r2SCAN molecular dynamics gives the recoil ejection of Hf(NH3) from the surface of aminated monoclinic HfO2(001), with 3.8 bridging NH2 and 3.8 bridging OH per nm², then modified (added HF: 0.9 per nm²) (Hf at z_top − 2.72 Å (z_top = highest atom), Hf(NH3) kicked as one unit along the outward normal, bonded to the surface via 5 Hf-O and 1 Hf-F, A = 1.06 nm², T = 0 K) (remark: not checked against measurements; may be off, as the trajectory didn't conserve energy well; it passes close to another atom; the threshold for a recoil of one of its atoms alone could be quite different) a threshold recoil energy (at which the Hf leaves as HfFO(OH)) of 18.9 eV.

r2SCAN molecular dynamics gives the recoil ejection of Ti from the surface of bare rutile TiO2(110) (kick along the outward normal to the Ti atom, which has 5 Ti-O bonds to the surface and lies 1.44 Å below the highest atom, 1.15 nm² cell at 0 K) (remark: not checked against measurements; the free atom's calculated spin isn't the real one's) a threshold recoil energy of 26.6 eV and a ratio of the threshold recoil energy to the frozen-atom removal energy of 1.27.

r2SCAN molecular dynamics gives the recoil ejection of Cl from the surface of reconstructed amorphous Al2O3 with OH, plus 0.9 HCl per nm² (T = 0 K, cell area A = 1.11 nm², outward recoil ⊥ surface, Cl bound to 1 surface Al, height −0.34 Å relative to the topmost atom) (remark: not checked against measurements; it probably comes clear as an ion, and the cost of making it neutral is counted; a learned potential made the glass) a threshold recoil energy of 6.22 eV and a ratio of the threshold recoil energy to the frozen-atom removal energy of 1.13.